Computed values

[GGA-PBEsol] NbTaO5 (space group P2/m, no. 10), (001) biaxial strain, ε = -1.2%: energy relative to the unstrained cell = 1.370 meV/atom, mean in-plane stress, positive in tension = -0.761 GPa
[GGA-PBEsol] CuCsBr3 (space group C2221, no. 20), (010) biaxial strain, ε = -1.5%: energy relative to the unstrained cell = 1.369 meV/atom, mean in-plane stress, positive in tension = -0.526 GPa
[PET-OMat-S (machine-learned potential)] Pd2EuGe2 (space group P4/nmm, no. 129), (110) biaxial strain, ε = +0.75%: energy relative to the unstrained cell = 0.664 meV/atom, mean in-plane stress, positive in tension = 0.719 GPa
[GGA-PBE] ordered Hf0.5Zr0.5NiSn (space group R3m, no. 160), (11-20) biaxial strain, ε = +3%: energy relative to the unstrained cell = 23.95 meV/atom, mean in-plane stress, positive in tension = 6.369 GPa
[r2SCAN meta-GGA] ordered Ge0.5Si2.5N4 (space group Pm, no. 6), (100) biaxial strain, ε = -1.2%: energy relative to the unstrained cell = 4.794 meV/atom, mean in-plane stress, positive in tension = -6.050 GPa
[MACE-MPA-0 (machine-learned potential)] antiperovskite PdFe3N, (001) biaxial strain, ε = -1.2%: energy relative to the unstrained cell = 2.640 meV/atom, mean in-plane stress, positive in tension = -3.202 GPa
[PET-OMat-S (machine-learned potential)] SnVO4 (space group Cmmm, no. 65), shear strain of +1.2% between the [100] and [001] directions: energy relative to the unstrained cell = 0.598 meV/atom, shear stress = 1.394 GPa
[PBE+D3(BJ)] GaIn2Se2S (space group Cm, no. 8), +2.4% equibiaxial strain in (100), other strain components zero: energy relative to the unstrained cell = 5.388 meV/atom, mean in-plane stress, positive in tension = 1.460 GPa
[DFT-LDA] rutile SnO2 (space group P42/mnm), +1% biaxial strain in the (110) plane: energy relative to the unstrained cell = 3.754 meV/atom, mean in-plane stress, positive in tension = 5.020 GPa
[MACE-MPA-0+D3(BJ) (machine-learned potential)] TiPBr (space group P3m1, no. 156), (0001) biaxial strain, ε = -0.5%: energy relative to the unstrained cell = 0.295 meV/atom, mean in-plane stress, positive in tension = -0.419 GPa
[GGA-PBE] Hf4PtS8TeSe, sheet, +0.75% biaxial strain in its plane: energy relative to the unstrained cell = 1.056 meV/atom, mean in-plane stress, positive in tension = 0.578 N/m
[GFN1-xTB (tight binding)] wurtzite InAs (space group P63mc, no. 186), (0001) biaxial strain, ε = -0.5%: energy relative to the unstrained cell = 0.374 meV/atom, mean in-plane stress, positive in tension = -0.434 GPa
[GFN1-xTB (tight binding)] willemite-II Si3N4, +0.8% [001] uniaxial strain: energy relative to the unstrained cell = 0.406 meV/atom, uniaxial stress, positive in tension = 1.564 GPa
[non-SCC DFTB (tight binding)] SiO2 (space group P6422), -1.2% biaxial strain in the (11-20) plane: energy relative to the unstrained cell = 2.516 meV/atom, mean in-plane stress, positive in tension = -2.581 GPa
[rev-vdW-DF2] orthorhombic SnSe (space group Pnma, no. 62), (100) biaxial strain, ε = -2.4%: energy relative to the unstrained cell = 9.175 meV/atom, mean in-plane stress, positive in tension = -2.338 GPa
[PBE+D3(BJ)] AlNaCs2Cl6 (space group Fm-3m, no. 225), (001) biaxial strain, ε = -1%: energy relative to the unstrained cell = 1.069 meV/atom, mean in-plane stress, positive in tension = -0.530 GPa
[GGA-PBEsol] perovskite KMgF3 (space group Pm-3m), +1.5% uniaxial strain along [110]: energy relative to the unstrained cell = 0.819 meV/atom, uniaxial stress, positive in tension = 1.700 GPa
[GFN1-xTB (tight binding)] Ge7Si3 (space group R3m), +4.5% uniaxial strain along [0001], other dimensions held: energy relative to the unstrained cell = 17.85 meV/atom, uniaxial stress, positive in tension = 5.019 GPa
[Stillinger-Weber (force field)] ordered Cd0.8Hg0.2S (space group P3m1, no. 156), +1.6% [0001] uniaxial strain: energy relative to the unstrained cell = 2.066 meV/atom, uniaxial stress, positive in tension = 1.665 GPa
[GGA-PBE] Ti2BiNaO6 (space group C2/m, no. 12), (100) biaxial strain, ε = -1%: energy relative to the unstrained cell = 1.601 meV/atom, mean in-plane stress, positive in tension = -1.448 GPa
[rigid-ion Morse (force field)] ordered Ba0.5Ca0.5SnO3 (space group P4/mmm, no. 123), -2.4% equibiaxial strain in (001), other strain components zero: energy relative to the unstrained cell = 20.04 meV/atom, mean in-plane stress, positive in tension = -10.64 GPa
[MACE-MPA-0 (machine-learned potential)] ordered Ta0.5Nb0.5N (space group P-3m1, no. 164), shear strain of +0.75% between the [1-100] and [0001] directions: energy relative to the unstrained cell = 0.299 meV/atom, shear stress = 1.184 GPa
[GGA-PBE] Ge3Si5 (space group P3m1), +3.6% shear strain between [1-100] and [11-20]: energy relative to the unstrained cell = 5.125 meV/atom, shear stress = 2.004 GPa
[GGA-PBE] Co5Rh2Ru2Ta3 (space group Pmm2, no. 25), (001) biaxial strain, ε = -3% (remark: doubtful): energy relative to the unstrained cell = 28.72 meV/atom